{"formula": "Ca3Ni2Al2", "sg": "Pbcm", "xc": "r2SCAN", "DOS at the Fermi level [per eV per atom]": 0.60}
{"formula": "Pd2PrSi2", "sg": "No. 139", "xc": "r2SCAN", "volume per atom [Å³/atom]": 17.9}
{"formula": "RbCaInCl6", "sg": "P-31c", "xc": "r2SCAN + spin-orbit coupling", "magnitude of the valence-band spin splitting [meV]": 0.00, "spin-splitting coefficient αVB [eV Å]": 0.00, "energy separation of the spin-split conduction bands [meV]": 0.00, "CB spin-splitting coefficient α [eV Å]": 0.00}
{"formula": "Au3Pt2La3", "sg": "No. 63", "xc": "r2SCAN", "average Bader volume of La [Å^3]": 21.5, "average Bader volume of Pt [Å^3]": 24.9, "average Bader volume of Au [Å^3]": 26.4}
{"formula": "NdLaH2I4", "sg": "No. 187", "xc": "HSE06", "remark": "4f levels left out", "theoretical energy gap [eV]": 3.76}
{"formula": "PdI4Br", "sg": "No. 38", "xc": "r2SCAN+rVV10", "theoretical energy gap [eV]": 0.00}
{"formula": "CrLiRbTe3", "sg": "No. 11", "xc": "r2SCAN+rVV10", "DOS at EF with SOC [per eV per atom]": 0.27}
{"formula": "SnTiFe2", "sg": "No. 123", "xc": "r2SCAN", "Im ε_inter at ħω = 3 eV": 15, "Im ε_inter at ħω = 5 eV": 6.4}
{"formula": "Nb2MoB2", "sg": "P4/mbm", "xc": "r2SCAN", "C11 [GPa]": 561, "C12 [GPa]": 117, "C13 [GPa]": 152, "C33 [GPa]": 499, "C44 [GPa]": 206, "C66 [GPa]": 175}
{"formula": "Zn3Ag2Hf", "sg": "No. 191", "xc": "r2SCAN", "DOS at the Fermi level [per eV per atom]": 0.30}
{"formula": "Ba3In2PaO9", "sg": "P-3m1", "xc": "r2SCAN", "DOS at EF with SOC [per eV per atom]": 0.50}
{"formula": "Co2Li11O8", "sg": "No. 25", "xc": "r2SCAN+U", "distance between the nearest cobalt and oxygen atoms [Å]": 1.84, "distance between the nearest lithium and oxygen atoms [Å]": 1.87}